Calculated properties

r2SCAN+rVV10 predicts that a Cl atom (in Cl3Mo; bonded to Mo) of the adsorbed product of the step MoCl4* → MoCl3* + Cl* (earlier: MoCl5 dissociates at its bond to Cl) on bare Ir(111) (coverage 0.98 per nm²) (remark: the product may have lower forms) has a bond length Cl-Mo of 2.34 Å and a height above the adsorbate-free surface's top heavy atom of 4.4 Å.